When a (100) slab of tetragonal HgP2 [I4122] is calculated with r²SCAN+rVV10, the work function is 5.25 eV.

We ran HSE06 on tetragonal BaXeF8 [P422] and found that its computed least direct gap is 4.52 eV and its computed band gap with spin-orbit coupling is 4.20 eV.

When a (112) slab of CrVO4-type FeVO4 is calculated with r²SCAN+U, the surface energy is 0.68 J/m².

When monoclinic Sr8Be2GeSi5O16(BO3)4 [P2] is calculated with r2SCAN, the energy of formation is -3.04 eV per atom.

When trigonal ScIr3Te2 [P-3m1] is calculated with r²SCAN+D4, the net moment is 0.00 μB per atom.

When Fe2RuTe3Se3 [Pmn21] is calculated with r²SCAN+rVV10 with the gap of HSE06, with independent particles, the film's extinction coefficient k at 365 nm is 2.50 and the film's refractive index n at 365 nm is 4.01.

We ran r2SCAN on the (10-14) surface of SrLa2Si2S2 [R-3m] and found that its work function is 3.07 eV.

When ZnBeTe2 [P3m1] is calculated with HSE06, the computed band gap is 2.40 eV.

When monoclinic Sm2Zr3O9 [C2] is calculated with r2SCAN, the volume is 13.0 Å³ per atom.

We ran HSE06 on rhombohedral Mg3W2Mo3N10 [R3m] and found that its computed least direct gap is 1.28 eV.

When RbLuZnF6 [Imma] is calculated with PBE0, the computed band gap is 7.36 eV.

When Ag3TaTe4 [P-43m] (temperature: 300) is calculated with r2SCAN, the lattice thermal conductivity along c at 300 K by the Boltzmann equation in r2SCAN is 2.31 W/(m K).